The (11-20) surface of AlBP2 (P3m1) (10.5 Å film) was studied in DFT-PBE, where its computed E$_{g}$^dir equals 0.983 eV.
Va$_{\mathrm{In}}^{0}$ in Sc$_{2}$InN$_{3}$ (P$\bar{3}$m1, #164) (cell size N$_{atoms}$ = 48) was studied in r2SCAN+rVV10 (remark: doubtful: the moment doesn't fit the electron count, so bands are partly filled on this k-mesh), where its computed largest gap near E$_{F}$ equals 1.215 eV and its computed E$_{LUMO}$ − E$_{HOMO}$ equals 0.000 eV.
Mo$_{\mathrm{Nb}}^{0}$ in NbMoSe$_{4}$ (P$\bar{6}$m2, #187) (cell size N$_{atoms}$ = 24) was studied in rev-vdW-DF2, where its electronic density of states near the Fermi level (within about 0.4 eV) equals 0.388 states/eV per atom.
In$_{\mathrm{W}}$ (site 3 of 3) in TaW$_{3}$S$_{8}$ (Pmm2, #25) (1 out of 6) was studied in rev-vdW-DF2, where its electronic density of states near the Fermi level (within about 0.4 eV) equals 0.495 states/eV per atom.
ordered La$_{2}$Hf$_{1.5}$Ti$_{0.5}$O$_{7}$ (R$\bar{3}$m, #166) was studied in DFT-PBEsol, where its hole conductivity effective mass (directional harmonic mean) equals 0.695 m₀ and its enthalpy of mixing ΔH$_{mix}$ from the Fd$\bar{3}$m end members La$_{2}$Hf$_{2}$O$_{7}$ and La$_{2}$Ti$_{2}$O$_{7}$ equals 2.449 meV atom⁻¹.
Pb$_{\mathrm{Al}}$ (next to 3 Al and 11 Li) in Li$_{5}$Al$_{4}$ (C2/m, #12) (1 out of 32) was studied in DFT (LDA), where its electronic density of states near the Fermi level (within about 0.4 eV) equals 0.164 states/eV per atom.
Within HSE06@PBE, a SnGeSiN$_{4}$(010) slab (P2$_{1}$/m, #11) (film thickness 7.8 Å) is found to have a computed E$_{g}$^dir of 1.257 eV.
A sheet of Hf$_{2}$ZrS$_{6}$ (C2/m, #12) (1-layer slab) was studied in PBE+D3(BJ), where its conduction band minimum below the vacuum level equals 5.21 eV.